{"formula": "Si(100)-(2×1), with one Cl on each dimer atom", "case": "etch step (*Si)2(*SiCl)Si• + CCl4(g) → (*Si)2(*SiCl)SiCl + CCl3(g) (the dangling bond taking Cl from CCl4), 1.18 nm² cell", "xc": "HSE06-D3(BJ)//r2SCAN+rVV10", "remark": "not checked against measurements", "reaction energy ΔE_r (free reactants → free products) [eV]": -1.36, "E(adsorbed products) − E(separated reactants) [eV]": -1.63, "desorption energy E_des of the volatile product [eV]": 0.27}
{"formula": "the gas-phase reaction CH3CH(CH3)NHCCH → CH3CHCH2 + CHCNH2", "xc": "r2SCAN-D4//PBE0-D3(BJ)", "remark": "the same calculation in ωB97M-V missed its lab check on main-group barriers", "ΔH‡_298 (single step) [kJ/mol]": 246.6}
{"formula": "non-crystalline In–Ga–Zn oxide with [In]:[Ga]:[Zn] = 2:1:1", "case": "O atom (bonded to 2 In and 2 Zn; to 2 In and 1 Zn without the defect; 3.90 Å from the defect) at interstitial H (charge -1; as a hydroxyl; nearest metals Ga at 2.4 Å, Zn at 2.5 Å, In at 2.6 Å, Zn at 2.7 Å and Ga at 3.1 Å)", "xc": "HSE06 on r2SCAN geometries", "remark": "such values missed their lab check; a learned potential made the glass; metals trap two of the electrons, and in HSE06 such forms are almost never as stable as charge +1; includes a lasting rearrangement of the glass", "oxygen-17 quadrupolar coupling C_Q [MHz]": 3.91}
{"formula": "decomposition of adsorbed Al(CH3)3I to adsorbed Al(CH3)2I and adsorbed CH3 on the Mo(110) surface", "xc": "harmonic transition-state theory on RPBE//rev-vdW-DF2", "remark": "an adsorbate has partly split; a pose with a barely broken bond is lower; a reactant or product has no intact minimum; further bonds break past the saddle", "log₁₀ of the forward rate constant k_f (s⁻¹) at 200 °C": 8.8, "log₁₀ of the forward rate constant k_f (s⁻¹) at 300 °C": 9.4, "log₁₀ of the forward rate constant k_f (s⁻¹) at 400 °C": 9.9}
{"formula": "substitutional N on the O site in amorphous In-Ga-O (In:Ga = 3:1)", "case": "O site, originally CN = 4 with r(Ga–O) = 1.84, 1.98 Å and r(In–O) = 2.24, 2.43 Å", "xc": "HISS", "remark": "a learned potential made the glass; not checked against measurements, and a related check on crystals missed; one site in one model", "(−/+) thermodynamic transition level below the conduction band edge [eV]": 0.69, "(−/+) thermodynamic transition level above the valence band edge [eV]": 2.56}
{"formula": "W3 on S-deficient monolayer MoS2 (freestanding, one S vacancy per 16 top S sites)", "case": "lowest-energy isomer identified, without surface reaction", "xc": "PBEsol", "remark": "the same calculation in r2SCAN+rVV10 missed its lab check; each separated part has a vacancy of its own; rests on an intact structure that is metastable against reacting with the surface; the flat form isn't level", "energy per atom to break the cluster up completely into isolated adatoms on the surface [eV]": 0.52, "energy required to detach a single atom from the cluster onto the bare surface as an isolated adatom [eV]": 0.87}
{"formula": "bare TiN(100)", "case": "Cl atom (in Cl2Hf; bonded to Hf, and to Ti of the surface; one of 2 alike) of the adsorbed product of the step HfCl3* → HfCl2* + Cl* (earlier: HfCl4 dissociates at its bond to Cl), coverage 0.86 per nm²", "xc": "PBEsol ΔSCF on r2SCAN+rVV10 geometries", "remark": "its lab check passed, but had no case like this; the product may have lower forms", "Cl 2p3/2 core-level binding energy relative to E_F (calibrated against one experimental peak) [eV]": 199.58}
{"formula": "Zn/Zr co-substituted wurtzite AlN with cation-site fractions of 25% Zn and 25% Zr", "case": "zero stress, one Al24Zn12Zr12N48 special quasirandom structure (SQS)", "xc": "r2SCAN", "remark": "not checked against measurements", "unit-cell edge length a [Å]": 3.292, "c-axis length [Å]": 5.080}